Calculated properties

crystal & symmetry & system & method & remark & vertical PL energy, conduction band electron captured by the defect at q = -1 [eV] \\
\hline
monoclinic HfO2 & P21/c & Al on Hf's site next to Al on Hf's site, net spin 1 μB at charge -1 and 0 μB at charge -2, in a metastable form at charge -2 & r²SCAN & one charge is never the lowest (negative U); such energies were too low in their lab check & 2.36 \\